formula, symmetry, case, method, remark, result
InGaSb2P4, "Amm2, #38", -, HSE06 hybrid DFT, -, density of states within about 0.4 eV of the Fermi level 0.211 states/eV per atom; highest zone-centre vibration of the computed cell 297.1 cm⁻¹
Ta2Ni3Ir, "R-3m, #166", -, r2SCAN-L, "doubtful: the average over energy may be far from the value at the Fermi level itself, and can even change the other way", density of states within about 0.2 eV of the Fermi level 1.104 states/eV per atom
MoSn2, "I4/mcm, #140", -, DFT (PBEsol), -, lowest optical phonon at the zone centre (negative if imaginary) 102.9 cm⁻¹; resistivity from phonons at 300 K (in the basal plane) 20.30 μΩ cm; resistivity from phonons at 300 K (along c) 30.58 μΩ cm; electron-phonon coupling constant λ 0.186; electrons' mean free path at 300 K 11.51 nm
TaFeCoPb, "F-43m, #216", -, r2SCAN+rVV10, -, net magnetic moment 0.53 μB per atom
HfZr5Al3N3, "Cm, #8", same cell size and shape as HfZr5Ga3N3, GAM, -, density of states within about 0.4 eV of the Fermi level 0.383 states/eV per atom
rhombohedral BiAlO3, R3c, -, DD-RSH-CAM, -, calculated band gap 4.80 eV
TaNiCo2Cu2, "Imm2, #44", -, optB88-vdW, -, net magnetic moment 0.21 μB per atom
Ta2NbRu, "Fm-3m, #225", -, rMS-RPBEl, -, density of states within about 0.2 eV of the Fermi level 0.626 states/eV per atom; mean Fermi velocity 4.802 10⁵ m/s